Simulation summary

[MACE-MPA-0 (machine-learned potential)] Al3Hf2C4 (No. 194): formation energy per atom = -0.56 eV/atom
[DFT (PBEsol)] ScIn2AlN4 (P-42m) (remark: doubtful: it includes the strain energy of another functional's geometry): formation energy per atom = -0.77 eV/atom
[DFT (PBE)] Mn3Au3O8 (R32) (remark: doubtful): formation energy per atom = -0.66 eV/atom
[DFT (PBE)] CrHfC (No. 62): formation energy per atom = -0.30 eV/atom
[PET-OMat-S (machine-learned potential)] NiPtRu2 (No. 156): formation energy per atom = 0.03 eV/atom
[LAK] Al2O3 (No. 148) (remark: doubtful: it includes the strain energy of another functional's geometry): formation energy per atom = -3.25 eV/atom; vs expt.: Al2O3 (phase not stated): formation enthalpy -1630 kJ/mol (298 K)
[DFT-LDA] ZnGeO2 (No. 99): formation energy per atom = -1.17 eV/atom
[revPBE+D3(BJ)] Hg3SSeTe (No. 156) (remark: doubtful: it includes the strain energy of another functional's geometry): formation energy per atom = -0.07 eV/atom
[DFT (PBE)] ZrHfCu2 (Pmma): formation energy per atom = -0.13 eV/atom
[DFT (PBE)] HfZrIn6 (I4mm) (remark: doubtful: it includes the strain energy of another functional's geometry): formation energy per atom = -0.15 eV/atom
[DFT (PBEsol)] GeSi3O8 (No. 160): formation energy per atom = -2.54 eV/atom
[DFT (r2SCAN)] ReMoW2S8 (No. 187) (remark: doubtful: it includes the strain energy of another functional's geometry): formation energy per atom = -0.76 eV/atom